Simulation summary

| Formula | Space group | Functional | Remark | Result | lab value |
|---|---|---|---|---|---|
| Ca15EuO32 | C2 | r²SCAN | the magnetic order is undecided | net magnetic moment μ 0.15 μ_B/atom | - |
| (100)-oriented AgPd12Ca3 surface | Im-3m | r2SCAN+rVV10 | - | γ_surf 1.63 J/m2 | - |
| ordered Ga0.2Al0.8As | I-4 | a fit to the RPA's screening (on r2SCAN's bands) | - | screening parameter μ 1.18 Å⁻¹ | - |
| (10-12)-oriented AlPtBa surface | P-6m2 | r²SCAN | - | γ_surf 0.62 J/m2 | - |
| MgGdLiSiO4F2 | I41/acd | r2SCAN+U ΔSCF, scaled to measurement | in a strongly distorted host | predicted lowest Ce³⁺ 4f → 5d excitation energy 3.08 eV | - |
| Lu4BiTa11O36 | P-1 | r2SCANh | - | calculated energy gap including spin-orbit interaction 3.43 eV; density 9.11 g/cc; decomposition energy ΔE_d (compound minus competing phases) 35 meV atom⁻¹ | - |
| tellurium dioxide (TeO2) | P2/c | r2SCAN+rVV10 | - | density 5.59 g/cc; cohesive energy 3.80 eV atom⁻¹ | TeO2 (P41212): cohesive energy = 3.57 eV per atom (heats of formation); TeO2 (tetragonal 422, P41212): density = 5990 kg/m³ |
| V6LiO7 | R-3m | r²SCAN | - | G 82 GPa; elastic modulus 212 GPa | - |
| LaGe30MoTe32 | R3m | HSE | - | calculated band gap 0.00 eV | - |
| ZnGeS2 | P-3m1 | r2SCAN+rVV10 | - | G 21 GPa; elastic modulus 52 GPa | - |
| magnesium selenide (MgSe) | P63/mmc | r2SCAN+rVV10 | - | G 18 GPa; elastic modulus 48 GPa | - |
| V3Zr2CsO12 | P213 | r²SCAN | - | density 3.48 g/cc; decomposition energy ΔE_d (compound minus competing phases) -23 meV atom⁻¹; cohesive energy 6.31 eV atom⁻¹ | - |